Computed values

Au5AgSb [No. 123]; PET-MAD-S 1.6 (machine-learned potential); volume per atom: 19.8 Å^3/atom
Ag2Al2S3Te [C2], Se substituting for S (site 2 of 2), 8.33% Se; HSE06; a: 12.11 Å; b: 5.847 Å; c-axis lattice parameter: 6.038 Å; doped-site bond distance d_avg, averaged over the 4 nearest neighbours: 2.552 Å; ΔV_atom/V_atom: 0.947 %
Sc6PtSn2 [P31m]; HSE12s; near-Fermi-level density of states (DOS, window half-width ≈ 0.4 eV): 0.871 states/eV per atom
MgS2 (001) [No. 205], 6.1 Å slab; r2SCAN; valence band maximum below the vacuum level: 5.90 eV
SnSi5C4Ge2 [No. 25], neutral Ge-on-Sn antisite (GeSn), 48-atom supercell; rMS-RPBEl; near-Fermi-level density of states (DOS, window half-width ≈ 0.4 eV): 0.115 states/eV per atom
LaCuO3 [Pbcm]; SevenNet-0 (machine-learned potential); E_form: -2.06 eV/atom
chalcopyrite cadmium tin phosphide [No. 122]; PBEsol+D3; E_form: -0.12 eV/atom; vs experiment: formation enthalpy -89.8 kJ/mol
LaAuGaAl2 (100) [No. 44], 4.3 Å slab; PBEsol; surface energy: 1.28 J m⁻²
zinc silicate [No. 122], Ti dopant on a Si site (TiSi), on 1 of 4 sublattice sites; HSE06 (remark: doubtful: it includes the strain energy of another functional's geometry); substitutional energy: -0.45 eV
Hf6Nb12Al11Hg [No. 38]; HSE06; near-Fermi-level density of states (DOS, window half-width ≈ 0.4 eV): 0.529 states/eV per atom
InGaSSe [No. 10]; r2SCAN (remark: doubtful: it relaxed to a cell whose proportions differ from the given one's by over 8%); volume per atom: 25.5 Å^3/atom
Ti4Mo3 [No. 166]; SevenNet-l3i5 (machine-learned potential); bulk elastic modulus: 178 GPa
CsRb4Br5 [I4/mmm]; HSE06; theoretical Eg^dir: 5.353 eV
Sc2InN3 [C2/c]; r2SCAN; volume per atom: 11.8 Å^3/atom
Ti2InN MAX phase, Nb dopant on a Ti site (NbTi), on 1 of 16 sublattice sites; PET-OMAD-S (machine-learned potential); substitutional energy: 1.01 eV
La2TiIr3Si4 [No. 115], neutral H interstitial defect (H_{i}), 30-atom supercell; r2SCAN+SOC; near-Fermi-level density of states (DOS, window half-width ≈ 0.4 eV): 0.561 states/eV per atom
Ta3S5 [P1], As substituting for S (site 7 of 10), 1 in 20; r2SCAN+D3(BJ)+SOC (remark: doubtful: it includes the strain energy of another functional's geometry); substitutional energy: 2.31 eV
PdNi3 (110) [No. 123], 7.3 Å slab; PBEsol; average nearest-neighbor distance ⟨dNN⟩: 2.411 Å; slab thickness between the outermost nuclei: 5.764 Å; shortest interatomic distance: 2.348 Å
Ru4Ir [R-3m], neutral N interstitial, 35-atom cell; r2SCAN; near-Fermi-level density of states (DOS, window half-width ≈ 0.4 eV): 0.903 states/eV per atom
ordered Zr0.2Ti0.8S2 [No. 164]; r2SCAN+D3(BJ); a: 3.463 Å; c-axis lattice parameter: 28.59 Å
In2Ga3As2Sb3 (100) [No. 44], 8.6 Å slab; HISS; electron affinity (EA): 3.93 eV
FeIr3 [P4/mmm], Ca substituting for Fe, 1 in 8; PBEsol; near-Fermi-level density of states (DOS, window half-width ≈ 0.4 eV): 1.045 states/eV per atom; near-EF spin polarization: 3.72 %; cell spin magnetic moment: 2.839 Bohr magnetons; maximum spin magnetic moment on a single atom: 2.442 Bohr magnetons
ordered Ba0.75Ca0.25Se [No. 65], I dopant on a Se site (ISe) (next to 5 Ba and 1 Ca), on 1 of 16 sublattice sites; HSE06; theoretical maximum gap around the Fermi energy: 2.745 eV; theoretical HOMO-LUMO energy gap ΔEHL: 0.000 eV
Ta5Ni4P4 [No. 2], neutral P monovacancy (VP), 26-atom supercell; r2SCAN; near-Fermi-level density of states (DOS, window half-width ≈ 0.4 eV): 0.493 states/eV per atom
BaCu3O4 [No. 65], Li dopant on a Cu site (LiCu) (site 1 of 2), 16.7% Li doping; HSE06 (remark: doubtful: the k-points may have missed a band edge, or a crossing of bands); theoretical HOMO-LUMO energy gap ΔEHL: 0.265 eV
CrSeI [No. 59], 2D slab, layer count 1; r2SCAN+rVV10+SOC; electron affinity (EA): 5.37 eV
Ga6TeSe2S3 [No. 156], Zn dopant on a Ga site (ZnGa) (site 3 of 6), on 1 of 18 sublattice sites; LDA; theoretical maximum gap around the Fermi energy: 0.307 eV; theoretical HOMO-LUMO energy gap ΔEHL: 0.000 eV
Ti2FeIn, (110) surface slab, ~8 Å thick, indexed on the ordered crystal's axes, outermost In replaced by Al; r2SCAN; WF: 4.44 eV
cesium tetrafluoroantimonate(III) [No. 5], (100) surface plane, 15.1 Å slab; HSE06; average nearest-neighbor distance ⟨dNN⟩: 2.152 Å; slab thickness between the outermost nuclei: 14.09 Å; shortest interatomic distance: 1.927 Å
KSrCaBiO5 [No. 44]; PBEsol; theoretical VBM–CBM gap: 1.32 eV
Mo2RuAl5 [P4/mmm], neutral Al vacancy (next to 8 Al and 4 Mo), 32-atom cell, from the pure elements; TPSS (remark: doubtful: it includes the strain energy of another functional's geometry); defect formation enthalpy ΔHf: 1.66 eV
ordered HfSe0.5Te1.5 [No. 164]; PBEsol; theoretical VBM–CBM gap: 0.00 eV